Q: What does r2SCAN+rVV10 give for AlSnN (P-3m1, #164)?
A: The ρ is 4.66 g/cm^3, the decomposition energy (negative if stable) is 510 meV/atom, the atomization energy per atom is 4.61 eV atom⁻¹ and the D(EF) is 0.22 per eV per atom.